Relaxed structures from a DFT study of In on Ga's site at the Ga core of the 30° Shockley partial in GaP (F-43m)

They can include metastable forms and reference structures, such as a clean host or a free molecule. Learned potentials proposed many of the starting structures, and made any amorphous part.

The defect in the dipole's cell (Ga287InP288, charge +2), relaxed in r2SCAN:
576
Lattice="20.6184 -18.908 0.9328 19.5518 18.908 -0.8187 0 0 15.4207" pbc="T T T"
P 12.016 9.033 -0.339
Ga 27.62 9.834 -0.277
P 16.532 5.895 -0.171
Ga 25.43 6.693 -0.194
P 18.737 9.035 -0.158
P 25.407 9.044 -0.201
Ga 14.26 9.813 -0.224
Ga 20.963 9.819 -0.152
P 14.285 12.184 -0.205
Ga 23.186 12.965 -0.151
P 21.069 2.745 -0.054
Ga 16.596 3.539 -0.104
Ga 23.278 3.538 -0.081
P 23.221 5.894 -0.137
Ga 18.761 6.676 -0.139
P 20.966 12.178 -0.124
Ga 16.527 12.965 -0.133
P 16.588 15.332 -0.055
P 23.209 15.323 -0.082
Ga 18.833 16.133 -0.03
P 12.471 -0.442 0.141
P 18.971 -0.397 0.076
Ga 14.626 0.395 0.057
Ga 21.184 0.388 0.067
Ga 12.494 -2.806 0.275
Ga 25.819 -2.785 0.254
P 28.169 -6.682 0.397
Ga 10.315 -6.053 0.444
P 30.426 -3.472 0.4
Ga 30.409 -5.871 0.488
P 10.345 -3.74 0.451
P 8.07 -6.735 0.567
Ga 5.862 -2.787 0.68
Ga 32.7 -2.786 0.778
P 5.903 -0.412 0.815
Ga 3.756 0.425 0.917
P 32.982 -0.409 1.084
P 39.63 -0.405 1.051
Ga 37.431 0.406 1.102
P 4.058 2.772 1.145
Ga 6.33 3.538 1.214
P 6.384 5.9 1.317
Ga 33.22 3.646 1.385
P 33.212 5.981 1.451
Ga 8.639 6.649 1.502
P 9.211 -0.601 1.61
Ga 31.024 0.646 1.557
P 10.986 2.694 1.625
P 30.988 2.928 1.581
Ga 28.759 6.737 1.616
P 28.748 9.079 1.634
Ga 10.894 9.837 1.564
Ga 13.213 3.525 1.736
P 13.162 5.886 1.662
P 26.549 5.944 1.741
Ga 15.399 6.673 1.741
P 15.385 9.036 1.716
Ga 24.293 9.823 1.735
P 17.723 2.747 1.847
Ga 26.579 3.6 1.789
P 19.882 5.891 1.797
Ga 22.101 6.678 1.788
P 22.076 9.035 1.772
Ga 17.62 9.818 1.767
P 17.635 12.181 1.795
P 24.291 12.177 1.759
Ga 19.866 12.969 1.813
P 24.401 2.751 1.855
Ga 19.943 3.534 1.859
P 19.917 15.331 1.888
Ga 22.144 16.132 1.873
P 15.651 -0.4 2.037
P 22.318 -0.404 2.009
Ga 11.304 0.372 1.994
Ga 17.86 0.393 2
Ga 24.519 0.393 1.992
P 18.013 -16.136 2.099
Ga 20.243 -15.338 2.074
P 20.237 -3.542 2.116
Ga 15.779 -2.757 2.135
Ga 22.459 -2.763 2.126
P 29.104 -0.431 2.145
P 20.299 -12.979 2.153
Ga 15.883 -12.163 2.202
Ga 22.533 -12.195 2.169
P 15.873 -9.814 2.234
P 22.553 -9.833 2.201
Ga 24.791 -9.057 2.25
Ga 18.096 -9.036 2.196
P 18.07 -6.68 2.185
P 24.785 -6.69 2.228
Ga 20.294 -5.901 2.175
P 13.574 -3.558 2.219
P 26.999 -3.535 2.222
Ga 13.615 -5.915 2.258
Ga 27.024 -5.91 2.302
Ga 9.189 -2.887 2.302
Ga 29.262 -2.796 2.308
P 29.278 -9.876 2.397
Ga 11.42 -9.062 2.363
P 11.405 -6.717 2.393
P 31.531 -6.686 2.453
Ga 6.954 -5.955 2.505
Ga 33.782 -5.933 2.645
P 6.973 -3.606 2.554
Ga 7.211 0.39 2.623
P 33.829 -3.557 2.718
Ga 36.094 -2.782 2.807
P 2.728 -0.407 2.85
Ga 0.534 0.407 2.901
P 36.272 -0.408 3.002
Ga 34.101 0.452 3.061
P 7.499 2.707 3.129
P 34.25 2.804 3.297
Ga 32.106 6.731 3.408
Ga 9.78 3.438 3.478
Ga 29.847 3.655 3.54
P 9.774 5.827 3.461
P 29.876 5.984 3.534
P 12.016 9.031 3.518
Ga 12.013 6.651 3.565
Ga 14.256 9.817 3.631
Ga 27.628 9.846 3.573
P 14.351 2.739 3.706
P 27.695 2.787 3.716
P 16.527 5.887 3.685
P 23.223 5.899 3.716
Ga 18.758 6.673 3.717
Ga 25.428 6.711 3.671
P 18.739 9.034 3.697
P 25.41 9.06 3.657
Ga 20.966 9.821 3.703
P 14.277 12.19 3.652
P 20.978 12.183 3.729
Ga 16.52 12.967 3.721
Ga 23.201 12.974 3.703
P 21.071 2.746 3.798
Ga 16.586 3.528 3.755
Ga 23.277 3.542 3.774
P 16.571 15.333 3.799
P 23.254 15.338 3.769
Ga 18.814 16.131 3.824
P 18.997 -0.402 3.923
P 25.658 -0.407 3.938
Ga 14.475 0.39 3.935
Ga 21.196 0.39 3.915
Ga 27.832 0.447 3.933
P 21.333 -16.136 3.996
Ga 16.931 -15.326 4.043
Ga 23.575 -15.341 4.012
Ga 19.114 -2.759 4.033
P 12.231 -0.418 4.038
P 16.966 -12.969 4.119
P 23.64 -12.982 4.1
Ga 19.195 -12.185 4.089
P 19.203 -9.825 4.122
Ga 21.433 -9.045 4.125
P 21.416 -6.684 4.111
Ga 16.955 -5.904 4.115
Ga 23.649 -5.91 4.141
P 16.902 -3.548 4.058
P 23.6 -3.546 4.074
Ga 12.44 -2.77 4.134
Ga 25.831 -2.768 4.116
Ga 25.884 -12.209 4.168
P 25.913 -9.842 4.191
Ga 14.762 -9.045 4.175
P 14.739 -6.694 4.17
P 12.546 -9.84 4.256
Ga 28.157 -9.069 4.3
P 28.166 -6.689 4.258
Ga 10.26 -5.894 4.308
P 10.221 -3.506 4.321
P 30.435 -3.511 4.297
P 8.06 -6.712 4.42
Ga 30.412 -5.901 4.362
Ga 5.934 -2.788 4.529
Ga 32.701 -2.78 4.648
P 6.183 -0.422 4.625
Ga 3.938 0.397 4.738
P 39.56 -0.406 4.905
P 32.938 -0.4 4.962
Ga 37.364 0.41 4.964
P 4.089 2.759 4.991
Ga 6.348 3.527 5.054
P 6.394 5.893 5.161
Ga 33.211 3.641 5.267
P 33.206 5.976 5.323
Ga 30.958 0.639 5.45
Ga 8.644 6.649 5.352
Ga 10.897 9.832 5.424
P 10.944 2.669 5.505
P 30.981 2.923 5.463
P 13.151 5.868 5.521
Ga 28.749 6.74 5.479
P 28.743 9.08 5.482
Ga 13.194 3.5 5.601
Ga 26.575 3.572 5.649
P 26.548 5.923 5.586
Ga 15.392 6.663 5.596
Ga 22.101 6.676 5.643
P 15.382 9.029 5.568
P 22.074 9.032 5.628
Ga 17.618 9.815 5.619
Ga 24.29 9.821 5.594
P 17.637 12.179 5.643
P 24.285 12.173 5.621
P 17.728 2.746 5.699
P 24.388 2.749 5.71
Ga 19.946 3.534 5.713
P 19.882 5.89 5.651
Ga 19.868 12.969 5.662
P 19.921 15.332 5.729
Ga 22.149 16.139 5.71
P 15.67 -0.406 5.835
Ga 17.872 0.392 5.824
Ga 24.507 0.393 5.841
Ga 20.231 -15.336 5.931
P 22.309 -0.406 5.856
P 28.971 -0.398 5.883
P 17.997 -16.135 5.959
P 20.292 -12.977 6.01
Ga 22.526 -12.191 6.025
P 18.068 -6.681 6.046
Ga 20.292 -5.902 6.033
P 13.576 -3.565 6.041
P 20.234 -3.544 5.975
Ga 15.78 -2.762 5.974
Ga 22.455 -2.763 5.982
Ga 11.177 0.363 6.043
Ga 15.878 -12.166 6.065
P 15.87 -9.816 6.096
P 22.55 -9.83 6.056
Ga 24.787 -9.056 6.107
Ga 18.094 -9.037 6.055
P 24.781 -6.69 6.085
Ga 13.617 -5.921 6.097
P 26.985 -3.54 6.083
Ga 11.418 -9.07 6.184
P 11.407 -6.726 6.182
Ga 27.019 -5.913 6.161
Ga 29.228 -2.768 6.156
P 29.281 -9.878 6.252
P 31.535 -6.694 6.32
Ga 6.948 -5.966 6.372
P 6.949 -3.621 6.448
Ga 9.157 -2.885 6.37
Ga 33.78 -5.921 6.506
P 33.821 -3.544 6.591
P 2.754 -0.398 6.633
Ga 36.087 -2.774 6.668
Ga 0.551 0.407 6.699
Ga 7.082 0.408 6.675
P 36.237 -0.402 6.873
Ga 34.045 0.441 6.992
P 7.462 2.735 7.006
P 9.155 -0.595 7.057
P 34.238 2.797 7.173
Ga 9.757 3.457 7.347
P 9.767 5.839 7.32
Ga 32.089 6.749 7.275
Ga 29.845 3.653 7.432
P 29.865 5.989 7.389
Ga 12.012 6.65 7.422
P 12.019 9.027 7.373
Ga 27.618 9.832 7.427
P 16.532 5.894 7.539
Ga 25.429 6.688 7.524
P 25.407 9.04 7.509
Ga 14.26 9.815 7.483
P 14.286 12.186 7.5
P 14.374 2.738 7.559
P 27.687 2.784 7.569
Ga 16.597 3.538 7.606
Ga 23.276 3.536 7.637
P 23.219 5.892 7.572
Ga 18.761 6.676 7.571
P 18.737 9.035 7.552
Ga 20.962 9.819 7.558
P 20.966 12.179 7.585
Ga 16.529 12.967 7.572
Ga 23.185 12.967 7.559
P 16.59 15.331 7.644
P 23.208 15.325 7.626
Ga 27.797 0.437 7.75
P 21.067 2.743 7.655
Ga 18.833 16.134 7.673
P 21.339 -16.137 7.839
P 18.971 -0.399 7.782
P 25.623 -0.404 7.777
Ga 14.626 0.395 7.768
Ga 21.184 0.386 7.771
Ga 16.915 -15.331 7.906
Ga 23.582 -15.344 7.854
P 23.644 -12.984 7.946
Ga 19.19 -12.188 7.947
P 16.887 -3.541 7.915
P 23.591 -3.55 7.929
Ga 19.104 -2.756 7.889
P 12.471 -0.443 7.851
P 16.963 -12.973 7.978
Ga 25.89 -12.217 8.016
P 19.203 -9.829 7.978
P 25.916 -9.847 8.044
Ga 14.751 -9.038 8.033
Ga 21.431 -9.048 7.982
P 14.725 -6.683 8.027
P 21.415 -6.688 7.967
Ga 16.945 -5.899 7.971
Ga 23.645 -5.911 7.997
Ga 12.493 -2.807 7.985
Ga 25.816 -2.761 7.973
P 12.527 -9.81 8.114
P 28.166 -6.687 8.114
P 30.43 -3.48 8.139
Ga 28.159 -9.069 8.155
Ga 10.315 -6.055 8.154
Ga 30.407 -5.874 8.21
P 10.345 -3.742 8.161
P 8.069 -6.736 8.272
Ga 5.861 -2.787 8.389
Ga 32.699 -2.713 8.519
P 5.903 -0.412 8.522
Ga 3.756 0.425 8.621
P 39.627 -0.403 8.739
Ga 37.427 0.405 8.788
P 32.858 -0.353 8.878
P 4.058 2.772 8.854
Ga 6.33 3.538 8.924
P 6.385 5.899 9.027
Ga 33.164 3.626 9.135
P 33.203 5.968 9.175
Ga 8.64 6.649 9.213
P 9.211 -0.601 9.321
P 10.986 2.693 9.336
P 30.952 2.904 9.315
Ga 28.745 6.754 9.331
P 28.74 9.091 9.34
Ga 10.897 9.834 9.274
Ga 13.214 3.523 9.447
P 13.163 5.884 9.374
P 26.552 5.917 9.443
P 15.386 9.036 9.424
Ga 24.293 9.825 9.443
Ga 26.594 3.56 9.517
P 19.882 5.891 9.507
Ga 15.4 6.672 9.451
Ga 22.102 6.677 9.5
P 22.076 9.034 9.482
Ga 17.62 9.819 9.476
P 17.636 12.182 9.502
P 24.29 12.179 9.468
Ga 19.866 12.97 9.521
P 28.895 -0.397 9.639
P 17.724 2.747 9.558
P 24.397 2.75 9.57
Ga 19.944 3.533 9.571
P 19.916 15.332 9.594
Ga 22.143 16.133 9.581
P 15.653 -0.4 9.747
P 22.313 -0.405 9.71
Ga 11.303 0.371 9.704
Ga 17.863 0.393 9.71
Ga 24.513 0.393 9.697
P 18.01 -16.138 9.807
Ga 20.238 -15.339 9.781
P 20.233 -3.544 9.826
Ga 15.78 -2.756 9.845
Ga 22.453 -2.763 9.837
P 20.297 -12.98 9.863
Ga 15.87 -12.168 9.919
Ga 22.531 -12.197 9.879
P 15.87 -9.817 9.946
P 22.55 -9.836 9.911
Ga 18.092 -9.038 9.908
P 18.068 -6.682 9.896
P 24.778 -6.695 9.939
Ga 20.291 -5.902 9.886
P 13.574 -3.558 9.929
P 26.971 -3.545 9.933
Ga 30.948 0.643 9.914
Ga 24.786 -9.06 9.959
Ga 13.614 -5.915 9.968
Ga 27.013 -5.912 10.014
Ga 9.188 -2.888 10.012
Ga 29.2 -2.73 9.98
P 29.28 -9.877 10.109
Ga 11.417 -9.061 10.075
P 11.404 -6.716 10.102
P 31.54 -6.693 10.16
Ga 6.954 -5.956 10.213
P 6.972 -3.606 10.264
Ga 7.208 0.389 10.333
Ga 33.788 -5.925 10.35
P 33.846 -3.556 10.421
Ga 36.111 -2.78 10.513
P 2.728 -0.406 10.552
Ga 0.534 0.407 10.598
P 36.344 -0.418 10.699
Ga 34.163 0.376 10.769
P 7.498 2.706 10.84
P 34.253 2.762 11.006
Ga 32.097 6.741 11.122
Ga 9.779 3.437 11.188
P 9.774 5.827 11.172
P 29.86 6.03 11.246
P 12.017 9.03 11.228
Ga 29.88 3.711 11.258
Ga 12.013 6.65 11.276
Ga 14.258 9.815 11.339
Ga 27.626 9.852 11.284
P 14.352 2.739 11.417
P 27.728 2.765 11.425
P 16.528 5.888 11.395
P 23.225 5.897 11.427
Ga 18.758 6.674 11.427
Ga 25.431 6.71 11.367
P 18.738 9.035 11.407
P 25.411 9.06 11.36
Ga 20.966 9.822 11.413
P 14.282 12.185 11.356
P 20.976 12.185 11.44
Ga 16.523 12.964 11.432
Ga 23.201 12.976 11.413
P 21.072 2.746 11.51
Ga 16.587 3.528 11.465
Ga 23.28 3.539 11.489
P 16.58 15.328 11.508
P 23.252 15.339 11.48
Ga 18.819 16.129 11.534
P 19 -0.401 11.634
Ga 14.477 0.39 11.645
Ga 21.201 0.39 11.624
Ga 27.808 0.382 11.569
P 21.333 -16.136 11.701
Ga 23.574 -15.341 11.72
Ga 19.115 -2.758 11.745
P 12.233 -0.417 11.748
P 25.617 -0.405 11.652
Ga 16.911 -15.335 11.751
P 16.967 -12.975 11.827
P 23.642 -12.981 11.809
Ga 19.191 -12.188 11.798
P 19.202 -9.828 11.831
Ga 21.431 -9.048 11.835
P 21.413 -6.687 11.822
Ga 16.956 -5.902 11.825
P 23.589 -3.551 11.785
P 16.903 -3.546 11.769
Ga 12.441 -2.768 11.844
Ga 25.813 -2.76 11.825
Ga 25.885 -12.206 11.877
P 25.916 -9.839 11.9
Ga 14.763 -9.04 11.886
P 14.74 -6.689 11.88
Ga 23.644 -5.912 11.852
P 12.548 -9.831 11.968
Ga 28.16 -9.061 12.009
P 28.173 -6.679 11.963
Ga 10.259 -5.891 12.018
Ga 30.418 -5.869 12.048
P 10.221 -3.503 12.031
P 30.455 -3.481 11.953
P 8.059 -6.708 12.13
Ga 5.933 -2.789 12.239
Ga 32.74 -2.752 12.35
P 6.178 -0.422 12.335
Ga 3.932 0.398 12.449
Ga 31.06 0.632 12.397
P 39.592 -0.409 12.615
P 33.095 -0.421 12.711
Ga 37.407 0.406 12.664
P 4.087 2.759 12.701
Ga 6.347 3.527 12.764
P 6.394 5.894 12.871
Ga 33.195 3.633 12.952
P 33.216 5.974 13.024
P 31.003 2.874 13.122
Ga 8.644 6.651 13.061
Ga 10.895 9.841 13.129
P 10.943 2.669 13.215
P 13.151 5.869 13.232
Ga 28.749 6.761 13.189
P 28.742 9.098 13.199
Ga 13.194 3.501 13.312
Ga 26.587 3.59 13.314
P 26.548 5.94 13.285
Ga 15.392 6.664 13.307
P 15.382 9.03 13.279
P 22.075 9.033 13.338
Ga 17.618 9.815 13.331
Ga 24.292 9.82 13.301
P 24.285 12.172 13.331
P 29.163 -0.388 13.384
P 17.728 2.748 13.411
P 24.401 2.751 13.424
Ga 19.947 3.534 13.424
P 19.884 5.891 13.362
Ga 22.103 6.677 13.352
P 17.636 12.179 13.357
Ga 19.868 12.97 13.374
P 19.92 15.333 13.445
Ga 22.148 16.138 13.424
P 15.673 -0.404 13.546
Ga 17.876 0.393 13.535
Ga 20.234 -15.335 13.638
P 22.302 -0.405 13.575
Ga 24.5 0.392 13.554
P 18.006 -16.136 13.66
P 20.296 -12.977 13.718
Ga 22.529 -12.189 13.734
Ga 20.292 -5.902 13.744
P 20.233 -3.544 13.687
Ga 15.782 -2.76 13.685
Ga 22.454 -2.764 13.694
Ga 15.88 -12.164 13.768
P 15.874 -9.813 13.805
P 22.553 -9.828 13.766
Ga 24.791 -9.052 13.815
Ga 18.096 -9.036 13.764
P 18.069 -6.68 13.756
P 24.787 -6.686 13.793
Ga 13.619 -5.916 13.807
P 13.577 -3.561 13.751
P 26.999 -3.524 13.779
Ga 29.245 -2.72 13.792
Ga 11.176 0.363 13.753
Ga 11.42 -9.06 13.893
P 11.408 -6.717 13.893
Ga 27.026 -5.898 13.863
P 29.281 -9.875 13.96
P 31.535 -6.683 14.016
Ga 6.949 -5.967 14.085
Ga 9.156 -2.884 14.081
Ga 33.787 -5.935 14.212
P 6.948 -3.621 14.16
P 33.843 -3.567 14.286
Ga 36.104 -2.778 14.379
P 2.755 -0.399 14.352
Ga 0.553 0.407 14.421
Ga 7.08 0.408 14.386
P 36.321 -0.412 14.591
Ga 34.153 0.44 14.627
P 7.46 2.735 14.716
P 9.154 -0.594 14.767
P 34.26 2.795 14.855
Ga 29.898 3.673 15.044
P 9.766 5.84 15.029
Ga 32.109 6.769 14.963
Ga 9.756 3.458 15.057
P 29.893 6.006 15.089
Ga 12.01 6.654 15.131
P 14.373 2.739 15.27
P 27.711 2.922 15.266
In 27.935 0.432 15.409
P 25.589 -0.441 15.503
P 21.339 -16.136 15.551
Ga 16.93 -15.327 15.608
Ga 23.582 -15.343 15.566
P 23.591 -3.562 15.64
P 16.889 -3.538 15.627
Ga 19.105 -2.753 15.601
P 16.971 -12.97 15.682
P 23.644 -12.983 15.656
Ga 19.196 -12.186 15.655
Ga 25.89 -12.215 15.726
P 19.205 -9.828 15.687
Ga 14.759 -9.029 15.739
Ga 21.433 -9.049 15.691
P 14.729 -6.677 15.737
P 21.415 -6.691 15.677
Ga 16.948 -5.895 15.681
Ga 23.644 -5.919 15.706
P 12.535 -9.796 15.821
P 25.917 -9.844 15.753
Ga 28.16 -9.066 15.863
